With PET-OMAD-S (machine-learned potential), we obtain for NaLiGa2Se4 (C2221) (+1.5% uniaxial strain along [010]) a volume of 25.6 A^3/atom.
With PET-MAD-S 1.6 (machine-learned potential), we obtain for tetragonal MoWS<sub>6</sub> (P4/mmm) a polycrystalline shear modulus in the Voigt-Reuss-Hill approximation of 33.58 GPa, an isotropic Young's modulus in the Voigt–Reuss–Hill (VRH) scheme of 91.55 GPa, a C<sub>11</sub> of 233.8 GPa, a C<sub>12</sub> of 53.65 GPa, a C<sub>13</sub> of 49.68 GPa and a C<sub>33</sub> of 229.7 GPa.
With DFT (PBE), we obtain for monoclinic SbGa<sub>7</sub>PAs<sub>7</sub> (Cm) a volume of 24.1 A^3/atom.
With DFT (PBE), we obtain for tetragonal Cd<sub>2</sub>RbAsTe (I-4m2) (remark: without LO-TO splitting) a highest optical phonon frequency at Γ of 171 cm^-1.
Calculations on MnRu (Pm-3m) with DFT-LDA yield a spin polarization near the Fermi level of 62.29 % and a maximum spin magnetic moment on a single atom of 2.711 μB.
With DFT (PBE), we obtain for MgHgS2 (P4/mmm) a density of states within about 0.2 eV of the Fermi energy of 0.220 states/eV per atom, a mean magnitude of the group velocity on the Fermi surface of 5.277 10⁵ m/s, a polycrystalline shear modulus in the Voigt-Reuss-Hill approximation of 27.37 GPa, an isotropic Young's modulus in the Voigt–Reuss–Hill (VRH) scheme of 72.81 GPa, a C<sub>11</sub> of 115.9 GPa and a C<sub>12</sub> of 42.46 GPa.
Calculations on tetragonal GaInSe<sub>2</sub> (P4/mmm) with PBEsol+D3(BJ) yield a volume of 21.5 A^3/atom.
With PET-OMat-S (machine-learned potential), we obtain for cubic SnNiAg<sub>2</sub> (Fm-3m) an E<sub>f</sub> of 0.15 eV atom⁻¹.